Simulation summary

| formula | case | method | remark | C_Q(¹⁷O) [MHz] | EFG asymmetry parameter η |
|---|---|---|---|---|---|
| amorphous InGaZnO4 generated with a cooling rate of 270 K/ps | O atom (bonded to 1 Ga and 2 Zn; to 1 In, 1 Ga and 2 Zn without the defect; 2.66 Å from the defect) at an O vacancy holding one H (charge -1; as H on metal; the missing O was bonded to 2 In and 2 Ga; nearest metals Ga at 1.8 Å, Ga at 2.3 Å, In at 2.5 Å, Zn at 3.4 Å and In at 3.5 Å) | r²SCAN | such values missed their lab check; a learned potential made the glass; the structure isn't a minimum in HSE06; it may ionize in a larger cell; metals trap two of the electrons, and in HSE06 such forms are almost never as stable as charge +1; includes a lasting rearrangement of the glass; the sign means little, as η is near 1 | 5.35 | 0.97 |